Simulation summary

Q: What does HSE give for Pd6CdGa (P-6m2) (remark: doubtful: the cell and its end members may not have kept one structure)?
A: The energy of mixing from Pd3Cd and Pd3Ga in the P63/mmc structure is 18.35 meV/atom.